First-principles data

r2SCAN meta-GGA predicts that Ti2Ni3 (C2/m) has an electronic DOS in a window of about ±0.2 eV centered on the Fermi energy of 0.863 states/eV per atom. r2SCAN-L predicts that YGa<sub>3</sub>Al<sub>2</sub> (P-3m1) has an electronic DOS in a window of about ±0.2 eV centered on the Fermi energy of 0.213 states/eV per atom. DFT-LDA predicts that GaB<sub>4</sub>N<sub>4</sub>P (R3m) has an electronic DOS in a window of about ±0.2 eV centered on the Fermi energy of 0.029 states/eV per atom. TM gives CaInN (P4/nmm) an electronic DOS in a window of about ±0.2 eV centered on the Fermi energy of 0.126 states/eV per atom. r2SCAN meta-GGA gives Ti<sub>2</sub>InAl (I-4m2) an electronic DOS in a window of about ±0.2 eV centered on the Fermi energy of 0.478 states/eV per atom, an average Fermi velocity of 2.708 10⁵ m/s, a free-carrier plasma energy averaged over all directions of 2.323 eV, an ω<sub>p</sub> (basal plane) of 2.163 eV, a ħω_p,c of 2.612 eV and a bulk resistivity × MFP, directional mean of 29.11 10⁻¹⁶ Ω m². OFR2 predicts that Sr<sub>2</sub>ZrAlO<sub>6</sub> (Fm-3m) (on the lattice of Sr2TiAlO6) has an electronic DOS in a window of about ±0.2 eV centered on the Fermi energy of 0.431 states/eV per atom. MS2 predicts that Ti<sub>2</sub>MoAu (Fm-3m) has an electronic DOS in a window of about ±0.2 eV centered on the Fermi energy of 0.925 states/eV per atom and an average Fermi velocity of 3.090 10⁵ m/s. WC predicts that Mg<sub>2</sub>Sc<sub>6</sub>BO (Fm-3m) (remark: doubtful: the average over energy may be far from the value at the Fermi level itself, and can even change the other way) has an electronic DOS in a window of about ±0.2 eV centered on the Fermi energy of 1.297 states/eV per atom. DFT (PBEsol) gives PtGe2 (Pnnm) (on the lattice of PtSi2) an electronic DOS in a window of about ±0.2 eV centered on the Fermi energy of 0.316 states/eV per atom, a free-carrier plasma energy averaged over all directions of 4.324 eV and a bulk resistivity × MFP, directional mean of 16.25 10⁻¹⁶ Ω m². r2SCAN meta-GGA predicts that MgHg<sub>3</sub>RhNi (C2/m) (at 12 GPa) has an electronic DOS in a window of about ±0.2 eV centered on the Fermi energy of 0.388 states/eV per atom. v2-sregTM predicts that Rh<sub>2</sub>AuAl (P4/mmm) has an electronic DOS in a window of about ±0.2 eV centered on the Fermi energy of 0.948 states/eV per atom and an average Fermi velocity of 2.988 10⁵ m/s. LAK predicts that ReB<sub>3</sub> (R-3m) has an electronic DOS in a window of about ±0.2 eV centered on the Fermi energy of 0.312 states/eV per atom. BLYP gives La<sub>2</sub>ZnGa (Pmm2) an electronic DOS in a window of about ±0.2 eV centered on the Fermi energy of 0.871 states/eV per atom and an average Fermi velocity of 2.592 10⁵ m/s. PBEsol+SOC gives Sc<sub>2</sub>NiAg (P4/mmm) an electronic DOS in a window of about ±0.2 eV centered on the Fermi energy of 0.788 states/eV per atom. HSE06 hybrid DFT gives TlIrTe<sub>2</sub> (P-3m1) (on the lattice of KIrTe2) an electronic DOS in a window of about ±0.2 eV centered on the Fermi energy of 0.134 states/eV per atom. r2SCAN+rVV10 predicts that Co<sub>2</sub>HfSi<sub>2</sub> (I4/mmm) (+0.75% biaxial strain in the (100) plane) has an electronic DOS in a window of about ±0.2 eV centered on the Fermi energy of 0.417 states/eV per atom, an energy relative to the unstrained structure of 1.721 meV per atom and a mean biaxial stress (tension positive) of 2.839 GPa.